DFT results

Formula, Space group, System, Theory, Remark, Result
NASICON-type NaSn2(PO4)3, "R-3, no. 148", -, DFT-HSE06, -, computed electronic band gap 5.9 eV
orthorhombic La3Ge2Si(010) surface, "Pnma, no. 62", -, DFT-r2SCAN, on (010), "Ea(N2(g) dissociative adsorption, r2SCAN) 0.00 eV"
PrErS3, P21/m, (10-3) surface, DFT-r2SCAN, 4f levels left out, E_vac − E_VBM 5.7 eV
orthorhombic ZrCuHg, "Pnma, no. 62", -, DFT-r2SCAN, -, compression modulus 115 GPa